First-principles data

compound  symmetry  case  theory  substitutional energy [eV]
Ti2Pt  I4/mmm  Ag substituting for Pt, 1 in 9  r2SCAN  2.26
Pd3BaGe  Imma, No. 74  As substitutional on Ge (As_{Ge}), 1 in 6  r2SCAN  -0.36